1. Mg1 O6 Sr2 W1 [I4/m, no. 87]: LDA (remark: doubtful) m<sub>h</sub>* (harmonic average over directions) 1.912 m0